Calculated properties

Within r2SCAN+rVV10 with HSE06 band edges, a film of monoclinic Al2O3 (100) on orthorhombic NdScO3 (101) (remark: 4f levels left out) is found to have a valence offset (film less substrate) of -0.72 eV and a conduction offset (film less substrate) of -0.20 eV.
Within r2SCAN meta-GGA, a ZrSi contact to ZnSe (110) is found to have an interface energy of -0.48 J/m².
Within r2SCAN+rVV10, cubic NdSe (100) grown on tetragonal NbPd3 (001) is found to have a work of separation of 2.11 J/m², a shortest distance across of 2.64 Å and a contact potential of -1.86 eV.
hexagonal BeO (10-10) grown on cubic LaN (100) was studied in r2SCAN+rVV10, where its work of separation equals 0.81 J/m², its shortest distance across equals 1.67 Å and its interface dipole equals 1.29 eV.
H interstitial at the graded Si(001)/SiO2 interface (sheet concentration of 1.69×10¹⁴ atoms/cm²) was studied in HSE06 hybrid DFT (remark: another sort of site lies lower; a lone dopant may differ; an idealized interface; this method failed its lab check), where its segregation energy (from the interior of Si) equals -0.56 eV and its potential step from the dopant (rise of SiO2's bands against Si's) equals -0.28 eV.
Within r2SCAN+rVV10 with HSE06 band edges, a film of cubic PbTiO3 (110) on orthorhombic LaGaO3 (100) is found to have a valence offset (film less substrate) of 0.92 eV and a conduction offset (film less substrate) of -1.88 eV.
Within r2SCAN+rVV10 with HSE06 band edges, Fm-3m NaBr(100) on R-3 CaPtF6(11-20) is found to have a valence offset (film less substrate) of 2.01 eV and a conduction offset (film less substrate) of 2.71 eV.
Within r2SCAN+rVV10, orthorhombic La2TiO5 (001) grown on orthorhombic GeSe (001) is found to have a work of separation of 1.19 J/m², a shortest distance across of 1.78 Å and an interface dipole of -2.42 eV.
I4/mmm In(110) on Pnma Cr3C(001) was studied in r2SCAN+rVV10, where its work of separation equals 3.00 J/m², its shortest distance across equals 2.65 Å and its contact potential equals -0.28 eV.
Within r2SCAN+rVV10, cubic SrF2 (110) grown on tetragonal CuGaSe2 (110) is found to have a work of separation of 0.65 J/m², a shortest distance across of 1.90 Å and an interface dipole of -2.14 eV.
Within r2SCAN+rVV10, Re (0001) bonded to VB (101) is found to have a work of separation of 4.93 J/m², a work of adhesion (at most twice the metal's surface energy) of 4.93 J/m², a contact angle of 57 degrees and a spacing of 1.58 Å.
Within r2SCAN+rVV10, Fm-3m Mg2Sn(111) on R-3m B6O(0001) is found to have a work of separation of 1.80 J/m², a shortest distance across of 2.22 Å and an interface dipole of -2.07 eV.
Pt (001) bonded to MgTiO3 (10−14) was studied in r2SCAN+rVV10 with HSE06 band edges, where its electron barrier equals 1.88 eV.
Pt2Ga3 on 3C-SiC(001) was studied in r2SCAN with HSE06 band edges (remark: this method failed its lab check), where its electron barrier equals 0.88 eV and its hole barrier equals 1.34 eV.
monoclinic Ir4Si5 (001) grown on tetragonal ZnGeAs2 (100) was studied in r2SCAN+rVV10 (remark: this method failed a lab check: work of separation), where its work of separation equals 1.93 J/m².
Within r2SCAN+rVV10 with HSE06 band edges, a film of tetragonal BaTiO3 (100) on cubic GeTe (110) is found to have a valence offset (film less substrate) of -3.37 eV and a conduction offset (film less substrate) of -0.37 eV.